KCu(CO3)2 (R-3); r2SCAN; O 2p orbital occupancy per atom 4.8; occupied O 2p band centre relative to the VBM -3.36 eV
C22H8F8I4 (P-1); r²SCAN+rVV10; F 2p orbital occupancy per atom 5.2; occupied F 2p band centre relative to the VBM -6.60 eV
Hf6CoAs2 (P-62m); r2SCAN; As 4p orbital occupancy per atom 3.7; centroid of the occupied As 4p PDOS (E_F = 0) -4.15 eV
OsSi2 (C2/m); r2SCAN; Os 5d orbital occupancy per atom 7.2; centroid of the occupied Os 5d PDOS (E_F = 0) -4.16 eV; Si 3p orbital occupancy per atom 2.6; centroid of the occupied Si 3p PDOS (E_F = 0) -5.21 eV
La8Rh2C (C2/m); r2SCAN; La 5d orbital occupancy per atom 2.1; centroid of the occupied La 5d PDOS (E_F = 0) -1.42 eV; La 4f orbital occupancy per atom 0.1; centroid of the occupied La 4f PDOS (E_F = 0) -1.52 eV; Rh 4d orbital occupancy per atom 8.3; centroid of the occupied Rh 4d PDOS (E_F = 0) -2.63 eV
SrCuZnF6 (C2); r²SCAN+U; Cu 3d orbital occupancy per atom 9.1; occupied Cu 3d band centre relative to the VBM -2.94 eV; Zn 3d orbital occupancy per atom 10; occupied Zn 3d band centre relative to the VBM -3.25 eV; F 2p orbital occupancy per atom 5.8; occupied F 2p band centre relative to the VBM -2.99 eV
Sr7ZrSi6O21 (R-3); r2SCAN; Zr 4d orbital occupancy per atom 1.7; occupied Zr 4d band centre relative to the VBM -3.60 eV; Si 3p orbital occupancy per atom 0.9; occupied Si 3p band centre relative to the VBM -3.58 eV; O 2p orbital occupancy per atom 5.2; occupied O 2p band centre relative to the VBM -2.03 eV
Ti3Mn2Ga3 (P-62m); r2SCAN; Ti 3d orbital occupancy per atom 3.0; centroid of the occupied Ti 3d PDOS (E_F = 0) -1.72 eV; Mn 3d orbital occupancy per atom 5.7; centroid of the occupied Mn 3d PDOS (E_F = 0) -2.56 eV; Ga 4s orbital occupancy per atom 1.2; centroid of the occupied Ga 4s PDOS (E_F = 0) -6.84 eV
Sc2Co5GaSi2 (P4/mbm); r2SCAN; Sc 3d orbital occupancy per atom 1.9; centroid of the occupied Sc 3d PDOS (E_F = 0) -2.36 eV; Co 3d orbital occupancy per atom 7.9; centroid of the occupied Co 3d PDOS (E_F = 0) -2.23 eV; Ga 4s orbital occupancy per atom 1.2; centroid of the occupied Ga 4s PDOS (E_F = 0) -7.17 eV
Nb6IrSn (Pm-3); r2SCAN; Sn 5p orbital occupancy per atom 2.8; centroid of the occupied Sn 5p PDOS (E_F = 0) -3.73 eV
Rb2YBiTe4 (P2/m); r²SCAN+rVV10; Te 5s orbital occupancy per atom 1.8; occupied Te 5s band centre relative to the VBM -9.81 eV; Te 5p orbital occupancy per atom 4.8; occupied Te 5p band centre relative to the VBM -1.31 eV
Mg2Pd6B (Fm-3m); r2SCAN; Pd 4d orbital occupancy per atom 9.4; centroid of the occupied Pd 4d PDOS (E_F = 0) -2.76 eV; B 2p orbital occupancy per atom 2.3; centroid of the occupied B 2p PDOS (E_F = 0) -4.89 eV
La4N2Se3 (C2/c); r²SCAN+rVV10; La 5d orbital occupancy per atom 1.7; occupied La 5d band centre relative to the VBM -2.27 eV; La 4f orbital occupancy per atom 0.2; occupied La 4f band centre relative to the VBM -0.93 eV; N 2p orbital occupancy per atom 3.8; occupied N 2p band centre relative to the VBM -1.01 eV
SrRuP (P4/nmm); r²SCAN+rVV10; Ru 4d orbital occupancy per atom 7.6; centroid of the occupied Ru 4d PDOS (E_F = 0) -2.86 eV; P 3p orbital occupancy per atom 3.8; centroid of the occupied P 3p PDOS (E_F = 0) -4.31 eV
Fe2Al3Si (Fd-3m); r2SCAN; Fe 3d orbital occupancy per atom 7.1; centroid of the occupied Fe 3d PDOS (E_F = 0) -2.16 eV; Al 3p orbital occupancy per atom 2.2; centroid of the occupied Al 3p PDOS (E_F = 0) -4.66 eV; Si 3p orbital occupancy per atom 2.9; centroid of the occupied Si 3p PDOS (E_F = 0) -5.14 eV
MgCdGe2O6 (C2/c); r2SCAN; O 2p orbital occupancy per atom 5.1; occupied O 2p band centre relative to the VBM -2.68 eV
Rb6SnBr8 (R-3); r²SCAN+rVV10; Rb 4p orbital occupancy per atom 6.0; occupied Rb 4p band centre relative to the VBM -9.91 eV; Sn 5s orbital occupancy per atom 1.9; occupied Sn 5s band centre relative to the VBM -4.71 eV; Sn 5p orbital occupancy per atom 1.5; Br 4p orbital occupancy per atom 5.7
Pd14CuIn (Amm2); r2SCAN; In 5p orbital occupancy per atom 2.0; centroid of the occupied In 5p PDOS (E_F = 0) -3.83 eV
Ca2ZnPuO6 (P21/c); r²SCAN+U; O 2p orbital occupancy per atom 4.9; occupied O 2p band centre relative to the VBM -2.69 eV
RbSc(SeO3)2 (P6_3mc); r2SCAN; O 2p orbital occupancy per atom 4.9; occupied O 2p band centre relative to the VBM -2.36 eV
CuNiCoF6 (C2/c); r²SCAN+U; F 2p orbital occupancy per atom 5.7; occupied F 2p band centre relative to the VBM -4.46 eV
ScNi4Ga2Al (R-3m); r2SCAN; Ga 4p orbital occupancy per atom 2.6; centroid of the occupied Ga 4p PDOS (E_F = 0) -3.87 eV; Al 3p orbital occupancy per atom 2.3; centroid of the occupied Al 3p PDOS (E_F = 0) -4.70 eV
C6H16N2O7P2Zn (P-1); r²SCAN+rVV10; N 2p orbital occupancy per atom 3.3; occupied N 2p band centre relative to the VBM -6.84 eV; H 1s orbital occupancy per atom 0.6; occupied H 1s band centre relative to the VBM -5.57 eV; Zn 3d orbital occupancy per atom 9.9; occupied Zn 3d band centre relative to the VBM -3.90 eV
GdPoI (Pmmn); r²SCAN+rVV10; Gd 5d orbital occupancy per atom 1.8; Gd 4f orbital occupancy per atom 7.1; occupied Gd 4f band centre relative to the VBM -5.42 eV; Po 6p orbital occupancy per atom 4.5; occupied Po 6p band centre relative to the VBM -1.68 eV; I 5p orbital occupancy per atom 5.3